MS0 run on Rb₂PdO₂ (No. 71), (010) surface plane, 12.3 Å thick layer finished: ionization energy = 2.2 eV
HSE03 run on NaLiCuF₆ (No. 149), (112̄0) surface plane, 7.5 Å thick layer (remark: doubtful: this k-mesh is coarse for a metal) finished: ionization energy = 8.9 eV
TASK run on In3Ga2P5 (Imm2), (100) surface, 8.0 Å film finished: ionization energy = 5.5 eV
GAM run on Fr₂KAlCl₆ (No. 225), (110) surface plane, 11.2 Å thick layer finished: ionization energy = 6.3 eV
HISS run on σ-Ni2P2O7 (P21/c), (010) surface, 14.7 Å film (remark: not the ground state) finished: ionization energy = 9.0 eV
DFT (PBEsol) run on Pb₂SnSTe₂ (No. 156), (112̄0) surface plane, 4.4 Å thick layer finished: ionization energy = 4.8 eV
HSE12s run on CsMgBi (No. 129), (100) surface plane, 12.5 Å thick layer finished: ionization energy = 3.4 eV
hybrid DFT (HSE06) run on AlBN2 (Pc), (010) surface, 5.6 Å film finished: ionization energy = 5.7 eV
rVV10 run on BiAs₃S₆ (No. 11), freestanding sheet, 2-layer-thick film finished: ionization energy = 5.4 eV
hybrid DFT (HSE06) run on InSbSeTe2, neutral Te vacancy (next to 3 In) in a sheet, 35-atom cell (remark: doubtful) finished: ionization energy = 4.7 eV
DFT (PBEsol) run on Sr₃SiO (No. 62), (001) surface plane, 3.5 Å thick layer finished: ionization energy = 2.5 eV
DFT (PBEsol) run on SbS₂, freestanding sheet finished: ionization energy = 4.8 eV